According to r²SCAN, the O<sub>N</sub>–V<sub>Ga</sub> complex in wurtzite gallium mononitride (P6<sub>3</sub>mc) (charge-state-specific ground-state geometry) (remark: not checked against measurements) has a ΔV<sub>rel</sub> (q = -1, E<sub>F</sub> = E<sub>V</sub>) of 1.2 Å³, a charge-state -1 relaxation volume, Fermi level pinned to the conduction band edge of -4.5 Å³, a formation energy shift per percent of tensile biaxial (001) strain, q = -1, at E<sub>F</sub> = E<sub>V</sub> of 2 meV/%, a dE_f/dε for uniaxial stress ∥ [100] (ε > 0 in tension, q = -1, E<sub>F</sub> = E<sub>VBM</sub>, min. over orientations) of -18 meV/% and an upper limit over orientations of the formation energy vs. tensile strain slope, uniaxial stress along [100], charge -1, Fermi energy at the valence band edge of 29 meV/%. At the DD-r2SCAN level, C<sub>i</sub> in diamond cubic elemental silicon (charge-state-specific ground-state geometry) shows a V<sub>rel</sub> (q = 0) of 7.9 Å³, a lower bound over defect orientations of the formation energy change per unit tensile biaxial strain in the (001) plane, defect charge 0 of -153 meV/%, a max. slope of formation energy vs. (001) biaxial tensile strain across orientational variants of the defect, charge 0 of 120 meV/%, a lowest slope of formation energy vs. tensile strain among defect orientations, uniaxial stress along [110], charge 0 of -72 meV/% and a dE_f/dε for uniaxial stress ∥ [110] (ε > 0 in tension, q = 0, max. over orientations) of 105 meV/%. According to HSE06, Ti<sub>i</sub> in 4H-carborundum (P6<sub>3</sub>mc) (charge-state-specific ground-state geometry) (remark: not checked against measurements) has a ΔV<sub>rel</sub> (q = +1, E<sub>F</sub> = E<sub>V</sub>) of 12.1 Å³, a charge-state +1 relaxation volume, Fermi level pinned to the conduction band edge of 12.4 Å³, a formation energy shift per percent of tensile biaxial (001) strain, q = +1, at E<sub>F</sub> = E<sub>V</sub> of -446 meV/% and a strain sensitivity of the charged-state formation energy at the VBM, q = +1, uniaxial tensile stress along [100], signed per unit tensile strain of -176 meV/%. According to r²SCAN, Ni<sub>i</sub> in baddeleyite-type hafnium(IV) oxide (most stable configuration on the diffusion path) (remark: not checked against measurements) has a V<sub>rel</sub> (q = 0) of 5.3 Å³. At the DD-r2SCAN level, Hf<sub>Si</sub> in α-quartz silicon(IV) oxide (charge-state-specific ground-state geometry) (remark: not checked against measurements) shows a V<sub>rel</sub> (q = 0) of 22.9 Å³, a rate of change of formation energy with (001) in-plane biaxial tensile strain at charge 0 of -95 meV/%, a lowest slope of formation energy vs. tensile strain among defect orientations, uniaxial stress along [100], charge 0 of -71 meV/% and a dE_f/dε for uniaxial stress ∥ [100] (ε > 0 in tension, q = 0, max. over orientations) of 20 meV/%. According to r²SCAN, interstitial Al in β-Si3N4 (P63/m) (in the lowest form on its migration path) (remark: not checked against measurements) has a ΔV<sub>rel</sub> (q = +3, E<sub>F</sub> = E<sub>V</sub>) of 1.2 Å³ and a charge-state +3 relaxation volume, Fermi level pinned to the conduction band edge of 8.2 Å³. According to r²SCAN, Ar at a vacancy trap on the Sc sublattice of Al<sub>3</sub>Sc (scandium trialuminide) (Pm-3m) (Ar in 12-fold Al coordination) (remark: rough, from a coarse k-mesh) has a relaxation volume of 11.8 Å³. According to r²SCAN, a vacancy of O next to a vacancy of O in alpha-Al2O3 (R-3c) (in its lowest form at each charge) (remark: not checked against measurements) has a ΔV<sub>rel</sub> (q = +2, E<sub>F</sub> = E<sub>V</sub>) of 3.1 Å³, a charge-state +2 relaxation volume, Fermi level pinned to the conduction band edge of 19.0 Å³, a formation energy shift per percent of tensile biaxial (001) strain, q = +2, at E<sub>F</sub> = E<sub>V</sub> of 92 meV/%, a dE_f/dε for uniaxial stress ∥ [100] (ε > 0 in tension, q = +2, E<sub>F</sub> = E<sub>VBM</sub>, min. over orientations) of 11 meV/% and an upper limit over orientations of the formation energy vs. tensile strain slope, uniaxial stress along [100], charge +2, Fermi energy at the valence band edge of 58 meV/%. At the HSE06 level, the V<sub>C</sub>–V<sub>C</sub> complex in C (carbon) (Fd-3m) (charge-state-specific ground-state geometry) shows a ΔV<sub>rel</sub> (q = -2, E<sub>F</sub> = E<sub>V</sub>) of -0.1 Å³, a charge-state -2 relaxation volume, Fermi level pinned to the conduction band edge of -1.8 Å³, a formation energy shift per percent of tensile biaxial (001) strain, q = -2, at E<sub>F</sub> = E<sub>V</sub> of 4 meV/%, a dE_f/dε for uniaxial stress ∥ [110] (ε > 0 in tension, q = -2, E<sub>F</sub> = E<sub>VBM</sub>, min. over orientations) of -10 meV/% and an upper limit over orientations of the formation energy vs. tensile strain slope, uniaxial stress along [110], charge -2, Fermi energy at the valence band edge of 14 meV/%. According to DD-r2SCAN, Ca on Zr's site in monoclinic ZrO2 (P21/c) (in its lowest form at each charge) (remark: a doubtful state; not checked against measurements) has a V<sub>rel</sub> (q = 0) of 5.2 Å³, a rate of change of formation energy with (001) in-plane biaxial tensile strain at charge 0 of -124 meV/% and a slope of defect formation energy vs. axial tensile strain, uniaxial stress in the [100] direction, q = 0 of -44 meV/%.